DFT results

Compound, Symmetry, System, Method, Remark, Result, observed
bare Ir(111), -, "surface Ir atom (bonded to 9 Ir, and to Si of the adsorbate; 0.1 Å above the adsorbate-free surface's top heavy atom) beside intact adsorbed SiHCl3, coverage 0.98 per nm²", r2SCAN+rVV10, "partly dissociated, with a bond stretched by over 18%; at best metastable, as a reacted form is lower", shortest Ir-Ir bond distance 2.70 Å; Ir-Ir bond length (max) 2.78 Å; substrate–adsorbate bond distance d(Ir–Si) 2.30 Å, -
gas-phase reaction SiI3N(C(CH3)(NCH3))(CH3) → CH3NC(CH3)NCH2 + SiHI3, -, -, PBE0-D3(BJ), not checked against measurements, enthalpy change for the reaction at 298 K 230.7 kJ mol⁻¹; reaction entropy at 298 K and 1 bar 190 J/(mol K), -
am-SiO2 with a surface OH concentration of 4.1 per nm², -, "surface O atom (bonded to Si, and to Si of the adsorbate; 0.4 Å below the adsorbate-free surface's top heavy atom) beside the adsorbed product of the step O-Si(OEt)3* + H2O → O-Si(OH)(OEt)2* + EtOH (earlier: Si(OEt)4 binds at O-H and loses OEt as EtOH), surface coverage 0.69 nm⁻²", r2SCAN ΔSCF on r2SCAN+rVV10 geometries, "its lab check passed, but had no case like this; one small patch, and a learned potential made the glass; the surface is metastable, as it has a lower form; the product may have lower forms", O 1s core-electron binding energy (CEBE) from the adsorbate-free substrate's vacuum level on a scale anchored to one measured line 537.97 eV; ΔE_B(O 1s) relative to the substrate line -0.24 eV; ΔBE_initial(O 1s) vs. substrate peak -0.29 eV; core-hole screening contribution to the O 1s BE shift relative to the substrate signal 0.05 eV, -
HF2⁻-mediated Ge–Si bond scission in the SiGe model cluster Ge(SiH3)(OH)2-SiH3 in water, -, "4 additional explicit water molecules, 1 M etchant, direct pathway without adduct formation", ωB97M-V/SMD//B3LYP-D4, this method missed its lab check; ωB97M-V's barriers for Ge and SiGe are far above those from measured etch rates, "electronic part (gas phase) of the Gibbs activation barrier at 25 °C 3.9 kJ mol⁻¹; solvation contribution to the Gibbs free energy of activation (implicit solvent, 25 °C) 78.0 kJ mol⁻¹; zero-point energy contribution to the Gibbs free energy of activation at 25 °C -4.1 kJ mol⁻¹; thermal enthalpy component of the free energy barrier at 25 °C -3.0 kJ mol⁻¹; entropy term (-TΔS) of the free energy barrier at 25 °C 58.7 kJ mol⁻¹", -
CH2OH* → CH2* + OH* on the Ni/Si-terminated NiSi(010) surface (b < a < c), -, -, rev-vdW-DF2, not checked against measurements, reaction energy for separately adsorbed reactants and products -1.30 eV, -
γ-InSe, R3m, "N at the Se position (N(Se)), at the 3a Wyckoff position with 3 In nearest neighbours, average distance 2.65 Å", DD-RSH-CAM, this method missed its lab check on levels, full width at half maximum of the emission band at room temperature for electron capture at charge 0 0.30 eV, -
Cu-site S at the symmetric tilt grain boundary with (101) boundary plane and [010] tilt axis in θ-CuAl2, -, 1 solute atom per 0.92 nm², PBEsol, not checked against measurements; a lower structure of the clean boundary exists; the solute relaxes over 1 Å off that site, "ΔE_seg for the lowest-energy segregation site, bulk CuAl2 substitutional reference (negative = attractive) -0.61 eV", -
the reaction CH3C(O)2CHC(C)O* → CH3C(O)2CC(C)O* + H* on Mo(110), -, -, harmonic transition-state theory on RPBE//rev-vdW-DF2, -, "log10(k_f/s⁻¹) at 200 °C 0.1; log10(k_f/s⁻¹) at 300 °C 2.4; log10(k_f/s⁻¹) at 400 °C 4.1; common logarithm of the rate constant of the back reaction in s⁻¹ per site, at 300 °C and unit coverages 2.9", -
HfN, Fm-3m, "S randomly substituted for N, 12.0 defects per 100 lattice sites, i.e. 24% of the N sublattice, static lattice, directionally averaged", LDA + Kubo-Greenwood on PBEsol geometries, not checked against measurements, residual (zero-temperature) resistivity 45.7 micro-ohm cm; specific residual resistivity of the defects ρ_0/c 3.8 μΩ cm per % of sites, -
"single Ru atom on free-standing monolayer 1H-MoS2 with a V_MoS3 vacancy complex (one Mo and three neighbouring S, cut from the upper face)", -, -, RPBE on r2SCAN+rVV10 geometries, not checked against measurements; assumes that the spin changes freely; leaving the opening costs more, "E_a for penetration of the sheet from above, from the landing site 0.94 eV", -
the gas-phase dissociation ZnEt(SiMe3) → ZnEt + SiMe3, -, -, B2GP-PLYP-D3(BJ)//ωB97X-D3(BJ), not checked against measurements, bond dissociation energy (BDE) at 0 K 2.79 eV, -
diamond cubic Si, -, "C at an interstitial site (C(i)), most favourable atomic arrangement for each defect charge", HSE06, -, (+1/0) defect level above the top of the valence band 0.30 eV; pressure coefficient of the energy separation from the VBM up to the (+1/0) level -10 meV/GPa; pressure coefficient of E_C − ε(+1/0) -8 meV/GPa, "Si (Fd-3m): defect level above the valence band = 0.27 eV (for C, interstitial, donor, (+/0))"